At the PET-OMAD-S (machine-learned potential) level, In2Ga5AlP8 in P3m1 shows a Hill shear modulus of 38.52 GPa, a Young's modulus (Voigt–Reuss–Hill average) of 98.51 GPa, a C11 of 127.4 GPa, a C12 of 53.10 GPa, a C13 of 37.24 GPa and a C33 of 158.7 GPa.